An Al atom (bonded to 5 O at 1.82 to 1.92 Å; 1.9 Å from the defect's centre; 4.9 Å into the amorphous Al2O3 from the interface) at an O vacancy (charge +2; 4.3 Å into the amorphous Al2O3 from the interface) in a stack of Al2O3 on Si(001) was studied in PBEsol ΔSCF on HSE06 geometries (remark: atoms' shifts narrowly missed their lab check; one small model of the interface; includes a wider rearrangement of the stack; an unsure alignment; the frozen core made Al's shifts 12% off in test molecules), where its Al 2p core-level shift with respect to the mean binding energy in the interior of a-Al2O3 without the defect equals 0.27 eV, its initial-state component of the Al 2p binding-energy shift, referenced to the average peak position inside the pristine a-Al2O3 equals 0.41 eV and its core-hole screening part of the aluminum 2p XPS peak shift from the mean position inside the defect-free amorphous Al2O3 layer equals -0.14 eV.
The H–Al complex (H_i–Al_C) in diamond (carbon) (M_tot = 1 μ_B at q = -1, M_tot = 0 μ_B at q = -2) was studied in HSE06 (remark: the pair isn't bound at some charges; such values missed their lab check), where its lattice relaxation energy in charge state -1, starting from the relaxed structure of charge state -2 equals 0.21 eV, its S_HR in charge state -1, from the geometry of charge state -2 equals 2.6, its accepting-mode phonon energy ħΩ for charge state -1, along the -1/-2 configuration coordinate equals 80 meV, its lattice relaxation energy in charge state -2, starting from the relaxed structure of charge state -1 equals 0.24 eV, its S_HR in charge state -2, from the geometry of charge state -1 equals 2.9 and its accepting-mode phonon energy ħΩ for charge state -2, along the -1/-2 configuration coordinate equals 81 meV.
Within HSE06 on r2SCAN geometries, an O atom (bonded to 2 In and 2 Zn; 3.15 Å from the defect) at an O vacancy (charge 0; the missing O was bonded to 4 Zn; nearest metals Zn at 1.6 Å, Zn at 1.8 Å, Zn at 1.8 Å, Zn at 2.2 Å and Zn at 2.7 Å) in amorphous indium-zinc oxide (1:5 In:Zn) (remark: such values missed their lab check; a learned potential made the glass; it may ionize in a larger cell) is found to have a nuclear quadrupole coupling constant C_Q of ¹⁷O of -3.02 MHz.
gaseous RuOF4 (name: tetrafluorooxoruthenium) was studied in binary-encounter-Bethe (BEB) theory on G0W0 levels//ωB97X-D3(BJ) (remark: not checked against measurements), where its peak electron-impact total ionization cross section (TICS) equals 10.4 Å² and its electron energy at which the ionization cross section peaks equals 114 eV.